Relaxed structures from a DFT study of a Mo vacancy near the interface of amorphous HfO2 on monolayer MoS2

They can include metastable forms and reference structures, such as a clean host or a free molecule. Learned potentials proposed many of the starting structures, and made any amorphous part.

A periodic cell (H16Hf92Mo31O192S64, charge -2), relaxed in HSE06+D3(BJ):
395
Lattice="12.6898 10.9897 0 -12.6898 10.9897 0 0 0 19.6023" pbc="T T T"
S -5 7.004 1.518
S -1.8 6.974 1.505
S 1.385 6.99 1.542
S 7.751 7.019 1.515
S -9.745 9.584 1.538
S -0.196 9.739 1.497
S 2.982 9.748 1.532
S -3.413 9.764 1.521
S 9.335 9.782 1.537
S -4.931 12.534 1.529
S -1.766 12.487 1.544
S 1.393 12.459 1.54
S 4.551 12.475 1.549
S 7.729 12.489 1.529
S -3.328 15.233 1.537
S -0.182 15.18 1.531
S 6.14 15.201 1.542
S 1.376 17.894 1.526
S -1.766 17.955 1.507
S -0.182 20.718 1.516
S -3.34 4.223 1.564
S -0.163 4.23 1.559
S 3.006 4.286 1.583
S 4.557 7.033 1.573
S -6.669 9.824 1.601
S 6.145 9.764 1.554
S 10.947 12.494 1.579
S -8.046 12.609 1.606
S 2.969 15.177 1.561
S -6.504 15.293 1.557
S 4.525 17.924 1.563
S -10.935 12.286 2.139
Mo -5.021 8.843 3.047
Mo -1.797 8.819 3.019
Mo -1.765 19.794 3.037
Mo -0.261 0.492 3.131
Mo -1.748 3.332 3.12
Mo 1.434 3.455 3.144
Mo -6.549 6.045 3.068
Mo -3.397 6.09 3.052
Mo -0.219 6.085 3.072
Mo 2.985 6.113 3.105
Mo 6.189 6.133 3.079
Mo -8.239 8.745 3.096
Mo 1.382 8.826 3.052
Mo 7.741 8.839 3.055
Mo 4.564 8.852 3.089
Mo -0.196 11.544 3.068
Mo -3.366 11.584 3.058
Mo 2.968 11.559 3.088
Mo 6.148 11.579 3.086
Mo 9.311 11.601 3.08
Mo -6.534 11.717 3.1
Mo -1.764 14.309 3.088
Mo 1.387 14.273 3.096
Mo 4.561 14.289 3.093
Mo 7.733 14.309 3.071
Mo -8.081 14.437 3.126
Mo -4.911 14.361 3.073
Mo -0.198 17.002 3.061
Mo 2.96 16.993 3.088
Mo -3.358 17.075 3.05
Mo 1.334 19.714 3.059
S -10.926 12.296 4.169
S -3.403 9.714 4.536
S -3.378 4.266 4.609
S -4.986 7.019 4.587
S -1.825 7.011 4.571
S 1.369 7.018 4.609
S 4.589 7.032 4.625
S 7.772 7.03 4.603
S -9.759 9.572 4.61
S -0.212 9.703 4.566
S 2.956 9.731 4.616
S 6.166 9.749 4.622
S 9.338 9.724 4.552
S -6.632 9.794 4.589
S 1.367 12.44 4.616
S -4.901 12.537 4.618
S -1.794 12.459 4.612
S 4.557 12.468 4.631
S 7.724 12.498 4.623
S -0.191 15.208 4.626
S 2.978 15.185 4.642
S 6.157 15.22 4.613
S -6.463 15.321 4.629
S -3.34 15.263 4.615
S 1.366 17.899 4.613
S 4.554 17.905 4.619
S -1.784 17.967 4.569
S -0.192 20.639 4.61
S -0.19 4.291 4.66
S 3.028 4.318 4.684
S 10.887 12.473 4.66
S -7.981 12.624 4.664
H -3.667 10.132 6.649
H 9.026 10.134 6.657
H -1.342 7.441 6.848
H -1.336 18.421 6.83
H -3.706 3.409 7.132
H -3.679 14.396 7.128
O -10.305 12.944 7.151
O 2.483 13.036 7.243
O -0.807 10.67 7.273
O 11.876 10.68 7.281
O -3.55 10.779 7.349
O -0.673 2.6 7.372
O -0.529 7.521 7.355
O 9.127 10.785 7.358
O -0.644 13.568 7.364
H -6.391 16.432 7.416
H 6.29 16.425 7.426
O -0.534 18.505 7.354
Hf -1.982 12.191 7.524
Hf 10.698 12.196 7.524
O 1.582 4.763 7.612
O -5.968 6.291 7.559
O 6.713 6.305 7.56
O 3.618 6.643 7.632
O 1.58 15.751 7.63
O 3.627 17.595 7.657
O -8.41 9.798 7.832
O 4.288 9.807 7.833
O -7.38 14.885 7.799
O 5.317 14.869 7.807
O -3.743 13.813 7.898
O 8.922 13.817 7.903
O -10.812 9.775 7.969
O 1.887 9.785 7.967
Hf 1.028 2.85 8.307
Hf 3.582 4.757 8.259
Hf -9.627 11.499 8.291
Hf 3.078 11.512 8.323
O -7.553 12.084 8.261
O 5.155 12.083 8.267
Hf 1.027 13.847 8.349
Hf 3.58 15.708 8.284
O -1.697 16.003 8.345
O -1.693 5.019 8.351
Hf -0.049 9.293 8.399
Hf -0.056 20.28 8.39
O -5.148 8.984 8.488
O 7.543 8.988 8.492
Hf 0.089 5.823 8.562
Hf -9.463 8.223 8.619
Hf 3.231 8.237 8.634
Hf -6.132 13.582 8.644
Hf 0.084 16.815 8.564
Hf 6.578 13.584 8.662
Hf -6.734 10.226 8.832
Hf 5.96 10.225 8.848
O 1.276 7.518 9.069
O 1.272 18.505 9.068
O -5.214 11.665 9.239
O 1.037 1.13 9.304
Hf -5.504 7.055 9.258
Hf 7.187 7.061 9.259
O 7.481 11.663 9.255
O 1.046 12.103 9.306
O -3.605 6.424 9.44
O -1.998 8.844 9.406
Hf -3.602 10.059 9.392
Hf 9.092 10.061 9.399
O -2.252 11.712 9.425
O 10.431 11.717 9.431
O -3.609 17.412 9.442
O -2 19.829 9.406
O 2.958 3.205 9.54
Hf -3.088 4.404 9.605
O -7.41 8.077 9.564
O 5.277 8.084 9.574
O 2.949 14.192 9.6
O -5.215 15.353 9.563
Hf -3.09 15.389 9.601
O 7.476 15.362 9.574
O 0.558 4.254 9.889
O 0.537 15.243 9.888
O 3.684 5.544 10.157
O 3.704 16.514 10.181
O -9.544 11.161 10.312
O 3.158 11.156 10.327
O 0.417 20.703 10.346
O -0.498 6.544 10.446
O 0.428 9.706 10.356
O -6.751 13.519 10.518
O 5.947 13.521 10.531
O -0.496 17.535 10.453
O -1.595 3.193 10.588
O -1.6 14.179 10.59
O 3.044 19.276 10.741
O 3.045 8.284 10.759
O -6.915 10.564 10.767
O 5.779 10.566 10.782
Hf -2.481 7.348 10.931
O -4.248 8.535 10.851
O 8.443 8.535 10.855
Hf -2.481 18.335 10.933
O -4.15 13.618 11.033
O 8.544 13.622 11.035
O -6.214 6.21 11.078
O 6.474 6.208 11.069
Hf 0.866 7.942 11.175
Hf -11.529 11.507 11.181
Hf 1.163 11.502 11.193
Hf 0.863 18.946 11.17
Hf 4.602 6.964 11.291
O -3.828 10.922 11.304
O 8.869 10.922 11.314
Hf -2.396 12.547 11.315
Hf 10.299 12.55 11.318
Hf 4.604 17.965 11.281
Hf 2.933 3.979 11.427
O -2.433 5.342 11.373
Hf -5.6 12.046 11.42
Hf 7.097 12.045 11.431
O -2.434 16.33 11.372
Hf 2.959 14.966 11.469
Hf -0.494 4.669 11.625
Hf -5.853 15.136 11.551
Hf 6.846 15.138 11.564
Hf -0.496 15.658 11.632
Hf -8.664 10.191 11.845
Hf 4.032 10.184 11.862
O 1.507 5.407 11.962
O 1.509 16.373 11.974
O 1.795 2.291 12.085
O -1.054 8.253 12.122
O 1.798 13.272 12.104
O -1.055 19.247 12.123
O -0.649 0.762 12.191
O -0.651 11.748 12.188
O 4.873 4.238 12.267
O 4.895 15.205 12.303
O -7.484 8.595 12.48
O 5.215 8.587 12.484
O -10.628 10.223 12.475
O 2.068 10.23 12.487
Hf -4.423 9.295 12.76
Hf 8.272 9.294 12.765
O -4.491 4.671 13.04
O -3.407 7.394 12.989
O 1.516 7.871 13.028
O -8.142 11.6 13.045
O -5.836 13.413 13.039
O -4.5 15.663 13.03
O -3.406 18.383 12.99
O 1.521 18.855 13.021
O 3.763 6.534 13.136
O 4.552 11.601 13.055
O 6.868 13.408 13.052
O 3.766 17.515 13.125
O -5.559 10.87 13.172
O 7.137 10.866 13.18
O -2.877 12.674 13.297
O 9.817 12.677 13.302
O -0.368 3.582 13.36
O -0.373 14.566 13.364
O -2.731 9.828 13.517
O 9.964 9.827 13.522
O 2.786 4.019 13.668
O -0.486 6.152 13.662
O 2.796 14.999 13.691
O -0.488 17.138 13.653
Hf 1.789 6.062 13.982
Hf 1.794 17.05 13.981
Hf 1.328 2.592 14.133
Hf -1.628 7.943 14.051
Hf -1.5 11.343 14.13
Hf 11.195 11.342 14.132
Hf 1.327 13.579 14.14
Hf -1.625 18.932 14.054
O -6.654 5.949 14.189
O 6.033 5.952 14.178
Hf -7.662 7.734 14.321
Hf 5.032 7.738 14.329
Hf -4.144 14.005 14.276
Hf 8.552 14.002 14.288
Hf 4.643 4.472 14.431
Hf -4.62 6.285 14.399
O -5.499 8.309 14.379
O 7.192 8.309 14.387
Hf 1.609 9.438 14.383
Hf -6.782 11.876 14.445
Hf 4.654 15.453 14.448
Hf -4.622 17.273 14.397
Hf 1.615 20.427 14.376
O -0.425 9.587 14.521
Hf 5.915 11.874 14.451
O -0.421 20.574 14.525
O -10.985 11.515 14.653
O 1.707 11.514 14.665
O -9.122 9.09 14.835
O 3.565 9.088 14.833
O -2.67 6.18 15.133
O -7.893 13.493 15.119
O 4.801 13.483 15.138
O -2.673 17.169 15.132
Hf -1.105 4.778 15.178
Hf -1.109 15.768 15.171
O -0.233 1.755 15.337
O 0.951 4.55 15.318
O -0.236 12.741 15.335
O 0.95 15.539 15.316
O 1.348 7.526 15.371
O -2.489 14.262 15.442
O 1.352 18.515 15.364
O -2.485 3.272 15.452
O -4.859 4.534 15.511
O 3.445 5.828 15.462
O -5.147 12.77 15.526
O 7.542 12.775 15.543
O -4.86 15.523 15.503
O 3.451 16.82 15.461
O -6.971 10.304 15.675
O 5.718 10.295 15.665
O -2.486 11.517 15.804
O 10.206 11.516 15.806
O -2.712 8.701 15.873
O 9.971 8.703 15.875
O 2.268 2.579 16.09
O 2.268 13.566 16.101
O -7.435 7.802 16.337
O 5.249 7.8 16.354
O -0.684 17.503 16.441
O -0.683 6.501 16.457
O -4.823 6.938 16.473
O 7.859 6.935 16.473
Hf -5.611 8.893 16.586
Hf 7.075 8.892 16.593
O -11.029 9.664 16.629
O 1.658 9.663 16.634
O -7.39 15.504 16.571
O 5.3 15.495 16.585
Hf -11.391 11.696 16.702
Hf 1.293 11.697 16.707
Hf -8.776 9.499 16.846
Hf 3.903 9.497 16.844
Hf -1.444 2.069 17.033
Hf -1.451 13.063 17.027
Hf -2.489 7.113 17.117
O -4.592 10.51 17.147
Hf -8.445 13.437 17.084
Hf 4.243 13.43 17.095
O -0.841 15.05 17.145
Hf -2.49 18.104 17.115
O -0.832 4.05 17.152
Hf 0.845 7.709 17.249
O 8.092 10.513 17.152
Hf 0.848 18.703 17.243
Hf 1.24 3.965 17.29
Hf -5.471 5.068 17.33
O -9.334 11.51 17.273
O 3.35 11.508 17.29
Hf 1.233 14.958 17.286
Hf -5.47 16.052 17.327
Hf 3.816 5.972 17.44
Hf -2.409 10.18 17.353
Hf 10.281 10.179 17.353
O -0.6 11.106 17.395
O 12.091 11.108 17.396
Hf 3.813 16.961 17.439
Hf -4.93 12.526 17.499
Hf 7.76 12.531 17.514
O 1.654 5.903 17.839
O 3.068 7.9 17.786
O 1.649 16.893 17.835
O 3.068 18.881 17.762
O -1.044 8.458 17.92
O -6.87 12.576 17.874
O 5.813 12.555 17.909
O -1.048 19.45 17.915
O 0.581 2.188 18.011
O 3.262 3.985 18.022
O 0.557 13.186 17.997
O 3.258 14.971 18.028
O -7.019 9.352 18.145
O 5.653 9.427 18.137
O -4.824 14.413 18.102
O 7.839 14.417 18.123
O -3.512 5.658 18.217
O -2.925 12.238 18.177
O 9.761 12.246 18.177
O -3.514 16.652 18.216
O -3.676 8.516 18.262
O 9.006 8.517 18.262
O 5.674 6.05 18.504
O 5.676 17.061 18.499
H 5.841 10.273 18.558
H -3.152 4.908 18.695
H -6.829 10.094 18.727
H -3.151 15.894 18.68
H -6.868 6.815 19.089
H 5.809 6.715 19.184
H -3.79 8.382 19.204
H 8.89 8.373 19.203

A periodic cell (H16Hf92Mo31O192S64, charge -3, net moment 1 μB), relaxed in HSE06+D3(BJ):
395
Lattice="12.6898 10.9897 0 -12.6898 10.9897 0 0 0 19.6023" pbc="T T T"
S -0.178 4.252 1.548
S -4.988 7.013 1.511
S -1.792 6.99 1.5
S 1.399 6.992 1.541
S 7.77 7.03 1.513
S -9.728 9.637 1.533
S -3.388 9.784 1.51
S -0.176 9.751 1.493
S 2.999 9.755 1.528
S 9.357 9.8 1.535
S -4.922 12.545 1.521
S -1.747 12.505 1.538
S 1.41 12.472 1.536
S 4.562 12.486 1.545
S 7.732 12.505 1.526
S -3.307 15.248 1.533
S -0.161 15.198 1.526
S 6.145 15.215 1.536
S 1.401 17.917 1.519
S -1.743 17.976 1.502
S -0.15 20.751 1.525
S -1.755 1.537 1.566
S -3.342 4.242 1.562
S 3.015 4.275 1.595
S 4.572 7.034 1.571
S -6.628 9.832 1.582
S 6.161 9.774 1.552
S -8.052 12.607 1.603
S 2.985 15.193 1.555
S -6.487 15.295 1.555
S 4.538 17.957 1.555
S -10.956 12.32 2.135
Mo -3.391 6.107 3.048
Mo -1.781 8.835 3.012
Mo 1.399 8.833 3.047
Mo -4.996 8.855 3.036
Mo -3.347 11.605 3.049
Mo -3.335 17.091 3.046
Mo -1.739 19.815 3.031
Mo -0.285 0.551 3.131
Mo -1.759 3.356 3.121
Mo 1.394 3.477 3.144
Mo -6.544 6.059 3.062
Mo -0.219 6.098 3.069
Mo 3.001 6.113 3.103
Mo 6.209 6.139 3.076
Mo -8.179 8.778 3.084
Mo 4.581 8.857 3.085
Mo 7.761 8.852 3.051
Mo -0.179 11.557 3.063
Mo 2.982 11.568 3.083
Mo 6.157 11.59 3.083
Mo 9.315 11.625 3.077
Mo -6.501 11.691 3.093
Mo -1.742 14.325 3.084
Mo 1.404 14.287 3.09
Mo 4.571 14.302 3.088
Mo 7.732 14.326 3.069
Mo -8.05 14.424 3.123
Mo -4.891 14.373 3.068
Mo -0.174 17.022 3.054
Mo 2.976 17.013 3.08
Mo 1.38 19.733 3.052
S -10.941 12.323 4.161
S -3.382 9.734 4.526
S 9.36 9.74 4.545
S -3.385 4.287 4.61
S -4.978 7.033 4.579
S -1.82 7.031 4.566
S 1.384 7.022 4.602
S 4.605 7.034 4.62
S 7.793 7.042 4.597
S -9.741 9.614 4.602
S -0.194 9.714 4.559
S 2.972 9.738 4.611
S -6.592 9.797 4.587
S 6.182 9.757 4.617
S -4.891 12.547 4.612
S -1.778 12.474 4.608
S 1.383 12.454 4.609
S 4.567 12.479 4.627
S 7.725 12.514 4.621
S -0.169 15.228 4.619
S 2.993 15.204 4.636
S 6.159 15.238 4.61
S -6.443 15.322 4.625
S -3.319 15.277 4.61
S 1.393 17.922 4.604
S 4.566 17.938 4.61
S -1.759 17.988 4.563
S -0.156 20.667 4.591
S -0.205 4.317 4.672
S 3.04 4.308 4.672
S 10.873 12.502 4.673
S -7.985 12.615 4.655
H -3.671 10.132 6.639
H 9.027 10.131 6.648
H -1.301 7.44 6.799
H -1.284 18.422 6.775
H -3.72 3.405 7.128
H -3.69 14.389 7.122
O -10.3 12.949 7.165
O -0.802 10.67 7.279
O 11.879 10.68 7.29
O 2.487 13.034 7.251
O -0.676 2.599 7.389
O -0.517 7.518 7.354
O -3.546 10.768 7.35
O 9.128 10.773 7.357
O -0.646 13.566 7.377
H -6.39 16.43 7.403
H 6.29 16.424 7.415
O -0.517 18.503 7.353
Hf -1.984 12.188 7.511
Hf 10.695 12.194 7.508
O 1.579 4.759 7.619
O -5.968 6.287 7.564
O 6.712 6.301 7.563
O 3.62 6.637 7.636
O 1.581 15.746 7.634
O 3.631 17.587 7.664
O -8.407 9.793 7.838
O 4.289 9.8 7.837
O -7.378 14.881 7.806
O 5.319 14.862 7.81
O -3.747 13.813 7.899
O 8.911 13.817 7.903
O -10.809 9.77 7.978
O 1.889 9.78 7.972
Hf 1.028 2.846 8.315
Hf 3.58 4.749 8.254
Hf -9.625 11.495 8.29
Hf 3.081 11.507 8.323
O -7.552 12.08 8.268
O 5.157 12.077 8.269
Hf 3.581 15.701 8.283
O -1.693 15.999 8.349
O -1.693 5.014 8.357
Hf -0.047 9.288 8.398
Hf 1.028 13.843 8.353
Hf -0.052 20.277 8.389
O -5.147 8.978 8.493
O 7.543 8.98 8.496
Hf 0.087 5.82 8.561
Hf -9.46 8.218 8.619
Hf 3.232 8.231 8.636
Hf -6.13 13.577 8.641
Hf 0.086 16.812 8.562
Hf 6.582 13.579 8.66
Hf -6.731 10.222 8.833
Hf 5.963 10.22 8.847
O 1.279 7.512 9.074
O 1.277 18.497 9.076
O -5.211 11.66 9.239
O 1.038 1.125 9.309
Hf -5.504 7.05 9.26
Hf 7.188 7.054 9.259
O 7.482 11.656 9.255
O 1.049 12.098 9.309
O -3.605 6.42 9.444
O -1.995 8.841 9.41
Hf -3.6 10.056 9.389
Hf 9.094 10.057 9.395
O -2.257 11.714 9.419
O 10.422 11.719 9.424
O -3.607 17.407 9.442
O -1.997 19.826 9.409
O 2.959 3.204 9.547
Hf -3.089 4.399 9.607
O -7.408 8.071 9.569
O 5.279 8.077 9.576
O 2.952 14.188 9.605
O -5.214 15.35 9.566
Hf -3.088 15.384 9.599
O 7.475 15.36 9.578
O 0.56 4.252 9.895
O 0.542 15.24 9.894
O 3.683 5.541 10.156
O 3.704 16.51 10.182
O -9.54 11.158 10.313
O 3.161 11.152 10.329
O -0.5 6.541 10.447
O 0.43 9.701 10.358
O 0.421 20.696 10.35
O -6.746 13.514 10.518
O 5.95 13.514 10.531
O -0.497 17.531 10.452
O -1.594 3.19 10.592
O -1.598 14.176 10.591
O 3.047 19.273 10.744
O 3.047 8.281 10.761
O -6.911 10.559 10.769
O 5.781 10.559 10.783
Hf -2.481 7.345 10.932
O -4.246 8.531 10.854
O 8.444 8.53 10.856
Hf -2.48 18.331 10.933
O -4.148 13.614 11.034
O 8.546 13.617 11.033
O -6.213 6.206 11.083
O 6.476 6.203 11.071
Hf 0.866 7.937 11.177
Hf -11.526 11.501 11.184
Hf 1.166 11.497 11.195
Hf 0.865 18.938 11.172
Hf 4.604 6.957 11.29
O -3.826 10.918 11.304
O 8.87 10.916 11.313
Hf -2.395 12.541 11.311
Hf 10.301 12.544 11.312
Hf 4.604 17.96 11.284
Hf 2.932 3.979 11.427
O -2.433 5.339 11.376
Hf -5.597 12.042 11.422
Hf 7.1 12.039 11.43
O -2.434 16.326 11.373
Hf 2.956 14.967 11.469
Hf -0.495 4.667 11.627
Hf -5.851 15.13 11.552
Hf 6.844 15.132 11.565
Hf -0.497 15.656 11.632
Hf -8.661 10.187 11.845
Hf 4.034 10.177 11.862
O 1.506 5.408 11.964
O 1.508 16.378 11.975
O 1.796 2.288 12.088
O -1.052 8.248 12.124
O 1.798 13.269 12.106
O -1.053 19.24 12.125
O -0.648 0.757 12.189
O -0.65 11.744 12.186
O 4.873 4.233 12.267
O 4.893 15.2 12.302
O -7.482 8.592 12.482
O 5.216 8.581 12.485
O -10.623 10.221 12.48
O 2.07 10.225 12.489
Hf -4.423 9.289 12.762
Hf 8.272 9.288 12.765
O -4.49 4.664 13.039
O -3.405 7.389 12.991
O 1.517 7.868 13.031
O -8.136 11.591 13.05
O -5.834 13.409 13.041
O -4.498 15.657 13.031
O -3.405 18.378 12.992
O 1.523 18.854 13.024
O 3.762 6.529 13.133
O 4.553 11.592 13.057
O 6.868 13.401 13.051
O 3.767 17.512 13.128
O -5.554 10.866 13.176
O 7.138 10.861 13.181
O -2.876 12.67 13.295
O 9.818 12.672 13.298
O -0.367 3.58 13.361
O -0.372 14.565 13.364
O -2.729 9.823 13.516
O 9.964 9.822 13.521
O 2.785 4.017 13.67
O -0.485 6.149 13.664
O 2.793 14.998 13.69
O -0.487 17.136 13.659
Hf 1.79 6.059 13.984
Hf 1.793 17.049 13.985
Hf 1.328 2.589 14.135
Hf -1.629 7.938 14.054
Hf -1.499 11.339 14.129
Hf 11.196 11.339 14.131
Hf 1.326 13.577 14.141
Hf -1.625 18.929 14.056
O -6.654 5.945 14.186
O 6.034 5.946 14.174
Hf -7.658 7.733 14.324
Hf 5.03 7.73 14.33
Hf -4.144 13.998 14.279
Hf 8.551 13.996 14.288
Hf 4.643 4.466 14.431
Hf -4.62 6.278 14.398
O -5.497 8.302 14.38
O 7.192 8.303 14.388
Hf 1.61 9.435 14.384
Hf 4.652 15.452 14.448
Hf -4.621 17.267 14.397
Hf 1.617 20.424 14.381
O -0.424 9.583 14.521
Hf -6.779 11.868 14.454
Hf 5.915 11.868 14.453
O -0.42 20.571 14.523
O -10.985 11.512 14.655
O 1.707 11.51 14.664
O -9.121 9.086 14.842
O 3.566 9.083 14.834
O -2.67 6.173 15.134
O -7.895 13.486 15.117
O 4.799 13.478 15.132
O -2.672 17.165 15.134
Hf -1.105 4.774 15.179
Hf -1.109 15.766 15.176
O -0.235 1.752 15.335
O 0.952 4.548 15.32
O -0.237 12.737 15.334
O 0.949 15.536 15.318
O -2.485 3.268 15.449
O 1.347 7.523 15.374
O -2.488 14.258 15.441
O 1.347 18.513 15.368
O -4.86 4.527 15.508
O 3.449 5.831 15.459
O -5.145 12.764 15.53
O 7.542 12.768 15.543
O -4.861 15.519 15.503
O 3.448 16.816 15.463
O -6.97 10.293 15.682
O 5.717 10.291 15.669
O -2.484 11.51 15.802
O 10.206 11.51 15.803
O -2.712 8.694 15.872
O 9.971 8.697 15.874
O 2.264 2.576 16.091
O 2.267 13.563 16.099
O -7.434 7.791 16.337
O 5.249 7.794 16.352
O -0.684 17.496 16.45
O -0.685 6.5 16.457
O -4.822 6.927 16.47
O 7.86 6.928 16.472
Hf -5.608 8.881 16.602
Hf 7.076 8.883 16.597
O -11.029 9.661 16.632
O 1.658 9.66 16.634
O -7.39 15.501 16.565
O 5.3 15.49 16.576
Hf -11.391 11.693 16.704
Hf 1.293 11.693 16.707
Hf 3.905 9.495 16.845
Hf -8.772 9.496 16.854
Hf -1.445 2.065 17.033
Hf -1.45 13.057 17.028
O -0.834 4.047 17.15
Hf -2.492 7.108 17.119
O -4.588 10.506 17.136
O 8.091 10.507 17.147
Hf -8.447 13.436 17.084
Hf 4.242 13.429 17.091
O -0.841 15.043 17.146
Hf -2.49 18.101 17.119
Hf 0.849 18.701 17.25
Hf 1.238 3.963 17.293
Hf -5.468 5.059 17.331
Hf 0.843 7.707 17.252
O -9.334 11.508 17.268
O 3.351 11.504 17.286
Hf 1.234 14.955 17.289
Hf -5.468 16.046 17.329
Hf 3.816 5.97 17.441
Hf -2.411 10.177 17.354
Hf 10.281 10.175 17.355
O -0.599 11.1 17.39
O 12.091 11.104 17.391
Hf 3.814 16.959 17.442
Hf -4.933 12.518 17.509
Hf 7.758 12.522 17.516
O 1.651 5.903 17.835
O 3.067 7.897 17.782
O 1.649 16.888 17.834
O 3.066 18.876 17.757
O -1.052 8.456 17.92
O -6.872 12.579 17.862
O 5.811 12.557 17.903
O -1.049 19.451 17.912
O 0.577 2.185 18.008
O 3.26 3.987 18.016
O 0.557 13.18 17.995
O 3.259 14.967 18.023
O -7.016 9.325 18.149
O 5.655 9.404 18.139
O -4.816 14.407 18.094
O 7.847 14.408 18.116
O -3.514 5.652 18.214
O -2.922 12.227 18.174
O 9.76 12.236 18.171
O -3.515 16.649 18.214
O -3.694 8.511 18.253
O 9.004 8.515 18.261
O 5.673 6.039 18.5
O 5.677 17.036 18.495
H 5.847 10.221 18.609
H -3.158 4.916 18.719
H -3.156 15.907 18.707
H -6.83 9.993 18.817
H -6.882 6.723 19.165
H 5.796 6.661 19.222
H -3.816 8.382 19.197
H 8.888 8.378 19.204
